Computed values

When SnZnAgNaS₄ (I-4) is calculated with DFT (r2SCAN), the transverse wave speed cT in a polycrystalline solid is 1.913 km/s and the Debye temperature from elastic constants is 223.7 K.
When Mo₃MnV₄ (Im-3m) is calculated with PET-OMat-S (machine-learned potential), the transverse wave speed cT in a polycrystalline solid is 2.844 km/s and the Debye temperature from elastic constants is 396.6 K.
When AgScF₄ (P2₁/c) is calculated with DFT-PBEsol, the transverse wave speed cT in a polycrystalline solid is 1.903 km/s and the Debye temperature from elastic constants is 259.3 K.
When ScLuGe₂ (Pm) is calculated with DFT (r2SCAN), the transverse wave speed cT in a polycrystalline solid is 2.862 km/s and the Debye temperature from elastic constants is 347.5 K.
When Ga₂Zn₃MgP₂N₈ (P1) is calculated with DFT (r2SCAN), the transverse wave speed cT in a polycrystalline solid is 4.472 km/s and the Debye temperature from elastic constants is 672.5 K.
When PtFe₈ (I4/mmm) is calculated with DFT-PBEsol, the transverse wave speed cT in a polycrystalline solid is 2.918 km/s and the Debye temperature from elastic constants is 427.8 K.
We ran PET-MAD-S 1.6+D3(BJ) (machine-learned potential) on ScIn2AlGaN5 (Cm) and found that its transverse wave speed cT in a polycrystalline solid is 3.558 km/s and its Debye temperature from elastic constants is 501.1 K.
When Mn₂PtNi₅La₄Si₈ (I-42m) is calculated with SevenNet-l3i5 (machine-learned potential), the transverse wave speed cT in a polycrystalline solid is 2.462 km/s and the Debye temperature from elastic constants is 322.3 K.
We ran PET-OMAD-S (machine-learned potential) on Pd₄ZrHf₃Ge₄ (Cm) and found that its transverse wave speed cT in a polycrystalline solid is 2.315 km/s and its Debye temperature from elastic constants is 299.5 K.
We ran DFT-PBEsol on Cu₄Ni₅Co (P4/mmm) and found that its transverse wave speed cT in a polycrystalline solid is 2.977 km/s and its Debye temperature from elastic constants is 450.4 K.
We ran PET-OMAD-S (machine-learned potential) on Zr₃Hf₅N₄ (Cm) and found that its transverse wave speed cT in a polycrystalline solid is 2.753 km/s and its Debye temperature from elastic constants is 367.0 K.
When AgPd7Al (Imm2) is calculated with MACE-MPA-0 (machine-learned potential), the transverse wave speed cT in a polycrystalline solid is 2.016 km/s and the Debye temperature from elastic constants is 271.3 K.
When PdRb₂BrCl₂I (Amm2) is calculated with DFT-PBEsol, the transverse wave speed cT in a polycrystalline solid is 1.331 km/s and the Debye temperature from elastic constants is 135.1 K.
We ran MACE-MPA-0 (machine-learned potential) on Nb2CoIr (Pmn21) (remark: doubtful: it relaxed to a cell whose proportions differ from the given one's by over 8%) and found that its transverse wave speed cT in a polycrystalline solid is 2.184 km/s and its Debye temperature from elastic constants is 292.8 K.
We ran DFT-PBEsol on HfCu₂Se₃ (C2/m) and found that its transverse wave speed cT in a polycrystalline solid is 1.874 km/s and its Debye temperature from elastic constants is 229.3 K.
We ran PET-OMat-S (machine-learned potential) on Au₂Ag₄Pd₃Mn₂ (C2/m) and found that its transverse wave speed cT in a polycrystalline solid is 1.862 km/s and its Debye temperature from elastic constants is 244.6 K.
When BiYSb₄O₈BrCl (I4mm) is calculated with DFT (r2SCAN), the transverse wave speed cT in a polycrystalline solid is 2.559 km/s and the Debye temperature from elastic constants is 334.4 K.
When Zn₂Ca₂Sr₃Ba₅ (Imm2) is calculated with DFT (r2SCAN), the transverse wave speed cT in a polycrystalline solid is 1.546 km/s and the Debye temperature from elastic constants is 140.3 K.
We ran PET-OMat-S (machine-learned potential) on GaInPd₁₂W₂ (I4/mmm) and found that its transverse wave speed cT in a polycrystalline solid is 2.393 km/s and its Debye temperature from elastic constants is 319.9 K.
We ran PET-MAD-S 1.6 (machine-learned potential) on GaCu₂BSe₂S₂ (Ama2) and found that its transverse wave speed cT in a polycrystalline solid is 2.701 km/s and its Debye temperature from elastic constants is 343.6 K.
When Mg₅SrSeS₅ (P1) is calculated with PET-OMAD-S (machine-learned potential), the transverse wave speed cT in a polycrystalline solid is 3.680 km/s and the Debye temperature from elastic constants is 452.2 K.
We ran PET-OMat-S (machine-learned potential) on Al₃InAs₂P₂ (Pmm2) and found that its transverse wave speed cT in a polycrystalline solid is 3.273 km/s and its Debye temperature from elastic constants is 378.7 K.
We ran DFT-PBEsol on InAl₃N₄ (Amm2) and found that its transverse wave speed cT in a polycrystalline solid is 4.277 km/s and its Debye temperature from elastic constants is 619.0 K.
We ran PET-OMat-S (machine-learned potential) on Co3CuNi (Cm) and found that its transverse wave speed cT in a polycrystalline solid is 2.997 km/s and its Debye temperature from elastic constants is 448.2 K.